Ba3Zr2O7 (I4/mmm, no. 139) by DFT (r2SCAN) => V/N 16 Å^3/atom
Pa2Mo2O11 (R-3m, no. 166) by r²SCAN+D4 => net spin moment 0.0 μB per atom